Calculated properties

Crystal & Symmetry & System & Theory & Remark & Result \\
\hline
ordinary Ge–Ge bond in the vicinity of the interface of nitrided GeO2 with (001) germanium & - & 1.1 Å into the Ge from interface 2, total charge 0, reaction: Ge-Ge + H2 → Ge-H + H-Ge & RPBE & one path at one site in one model; not checked against measurements & energy of the initial state relative to the neutral site alone and H2 in the gas 0.63 eV; energy of the transition state relative to the neutral site alone and H2 in the gas 3.07 eV; energy of the final state relative to the neutral site alone and H2 in the gas 1.71 eV \\
β-Ga2O3 & C2/m & threefold (two tetrahedral Ga neighbors) O site & DFT (PBEsol) & - & distance from O to Ga (the 2 nearest Ga) 1.84 Å; stretching force constant between O and Ga (the 2 nearest Ga) 12.2 eV/Å²; distance from O to Ga (the 3rd nearest Ga) 1.94 Å; stretching force constant between O and Ga (the 3rd nearest Ga) 5.6 eV/Å² \\
HfZrO4 (hafnium zirconate) & No. 7 & S(O) defect, polar orthorhombic phase, Hf and Zr in alternate (001) planes, charge 0, on the O site with 2 Hf at 2.04 to 2.14 Å and 1 Zr at 2.17 Å, atom: Zr with 6 O at 2.03 to 2.34 Å and 1 S at 2.50 Å, 2.5 Å from the defect & DFT (r2SCAN) & - & Bader charge of Zr (ground state) 2.58 e; change in the Bader charge of Zr (from the perfect crystal) -0.09 e \\
e + Ni(CO)2(PH3) → CO + Ni(CO)(PH3)+ + 2e (dissociative ionization, gas phase) & - & - & B2GP-PLYP-D3(BJ)//ωB97X-D3(BJ) & not checked against measurements; the double hybrid and the other functionals disagree & thermochemical threshold energy at 0 K 9.90 eV \\
two-step (AB) thermal ALD of Mo on single-crystal Mo(321), A = MoOCl4, B = CH3OH & - & doses: 10 Pa for 2 s then 100 Pa for 10 s, with 5 s purges & a mean-field microkinetic model on rev-vdW-DF2 (worse than guessing on published processes) & this model missed its lab check; every site acts as a step edge in the model; saturation is unsure, as dense layers rebuild the surface; no growth of Mo, with solid MoCl2 favoured; that may be false, as this functional puts deposition too far uphill; not yet steady & net Mo growth per cycle (100 °C) 0.00 atoms/nm² \\
cubic scandium(III) oxide & No. 206 & V(O)-H(i) complex, most favourable atomic arrangement for each defect charge & DFT (r2SCAN) & not checked against measurements & lowest principal value of the elastic dipole (positive if it expands the crystal) (charge -1, Fermi level at the valence band top) 1.6 eV; middle principal value of the elastic dipole (positive if it expands the crystal) (charge -1, Fermi level at the valence band top) 2.7 eV; highest principal value of the elastic dipole (positive if it expands the crystal) (charge -1, Fermi level at the valence band top) 5.5 eV \\
gas-phase dissociative ionization e⁻ + Fe(CO)4(NCMe) → Fe(CO)4 + MeCN⁺ + 2 e⁻ & - & NCMe: acetonitrile & PBE0-D3(BJ)//ωB97X-D3(BJ) & not checked against measurements; the double hybrid and the other functionals disagree; a ground state's spin is unsure & thermochemical threshold energy at 0 K 12.72 eV \\
otherwise unpassivated Ge(001)-(2×1) & - & reaction SiH2Cl* → SiH2* + Cl* (decomposition of an adsorbed fragment; the group's Cl moves to a surface Ge atom that is three or more bonds from its site, and its Si atom bonds to a surface Ge atom that is two bonds from its site) at the two atoms of one dimer (Ge-SiH2Cl and Sn-Cl), 2.56 nm² slab cell & transition-state theory on HSE06-D3(BJ)//r2SCAN+rVV10 & r2SCAN+rVV10 missed its lab check on barriers; a higher saddle may lie on the way; a lower path may exist; a state with two lone dangling bonds may have a lower, spin-polarized form; other bonds change too & log10 of the rate constant of crossing the barrier in s⁻¹ (300 °C) 0.1; log10 of the rate constant of crossing the barrier in s⁻¹ (400 °C) 1.9; log10 of the rate constant of crossing the barrier in s⁻¹ (500 °C) 3.3 \\
CH3NC(CH3)NCH2_ad → CH2NC(CH3)NCH2_ad + H_ad on δ-Ni2Si (100) (Ni-terminated, axes b < a < c) & - & - & rev-vdW-DF2 & - & C-H distance in the transition state (breaking bond) 1.60 Å; magnitude of the transition state's imaginary frequency (rigid slab) 968 cm-1; net Bader charge on the adsorbate in the transition state -0.94 e; zero-point correction to the forward barrier -0.16 eV \\
rutile SnO2 & P42/mnm & Cl migration by the interstitial mechanism, path: the lowest for long-range travel along one line, charge +1 & hybrid DFT (HSE06) & a rival form or path lies close; not checked against measurements & migration volume (positive if pressure raises the barrier) 0.0 Å³; slope of the migration barrier with tensile biaxial strain in the (001) plane -109 meV/%; slope of the migration barrier with tensile strain under uniaxial stress along [100] (minimum over orientations) -58 meV/%; slope of the migration barrier with tensile strain under uniaxial stress along [100] (maximum over orientations) 12 meV/% \\
hydrogenated amorphous silicon carbide (SiC:H) with 42% H (modelled as Si40C44H60) & - & reaction Si-Si + H2 → Si-H + H-Si of one molecule with one Si-Si bond, at one 2.28 Å bond picked as typical, with the attacked Si bonded to 2 C and 2 Si, and the leaving Si to 3 C and 1 Si at angles of 103°, 112° and 117° to the bond & transition-state theory on r2SCAN+rVV10 & not checked against measurements; the glass is a bond-switching model; other bonds change too; leaves out any barrier to the bond's final parting; no tunnelling or back reaction & log10 of the prefactor in s⁻¹ (including the zero-point term, 25 °C) 11.1; log10 of the rate constant in s⁻¹ (once the molecule is beside the bond, 400 °C) -7.6; log10 of the rate per bond in s⁻¹ (in equilibrium with the gas at 1 bar, 400 °C) -13.0; log10 of the prefactor in s⁻¹ (including the zero-point term, 400 °C) 10.8; log10 of the rate constant in s⁻¹ (once the molecule is beside the bond, 900 °C) 0.0; log10 of the rate per bond in s⁻¹ (in equilibrium with the gas at 1 bar, 900 °C) -4.7 \\
beta-MoSi2 & P6222 & interstitial H & hybrid DFT (HSE06) & - & distance from the H atom to its nearest neighbour, Si (charge +1) 1.81 Å \\
Hf3Te2 & No. 139 & structure optimized with r2SCAN & LAK + Boltzmann transport with a constant mean free path & the same calculation in r2SCAN missed its lab check; without dispersion, so weakly bound layers or chains may lie too far apart; so anisotropic that a polycrystal's value can lie far from the mean & ordinary weak-field Hall coefficient at 295 K (negative if electron-like) (field along a) 6.81 ×10⁻¹⁰ m³/C; ordinary weak-field Hall coefficient at 295 K (negative if electron-like) (field along c) -3.82 ×10⁻¹⁰ m³/C; ordinary weak-field Hall coefficient at 295 K (negative if electron-like) (averaged over directions) 3.27 ×10⁻¹⁰ m³/C \\
alpha-quartz SiO2 & P3221 & S on O's site next to a vacancy of Si, charge +2, atom: O with 1 S at 1.57 Å and 1 Si at 1.71 Å, 1.5 Å from the defect & r2SCAN ΔSCF & such values missed their lab check; an unsure alignment & core-level O 1s binding-energy shift (relative to the perfect crystal) 2.87 eV; initial-state part of the O 1s shift (relative to the perfect crystal) 3.34 eV \\
a 6-atom Nb cluster on bare TiN(100) & - & lowest flat-lying form & r2SCAN+rVV10 & - & shortest Nb-Nb distance within the cluster 2.43 Å; shortest distance to a surface N atom 2.04 Å; net Bader charge on the cluster 0.95 e; net Hirshfeld spin moment on the cluster 3.0 μB; adhesion energy against the free cluster frozen in this shape (positive if bound) 16.46 eV \\
near-interface H interstitial in Si4O5N2/Si(001) & - & d = 0.4 Å into Si from interface 2, 1-fold Si coordination for q = +1, 1-fold for q = -1 & TASK & one site in one model; the same calculation in HSE06 missed its lab check & transition level above valence band of Si (+1/0) 0.28 eV; transition level above valence band of Si (0/-1) 0.91 eV \\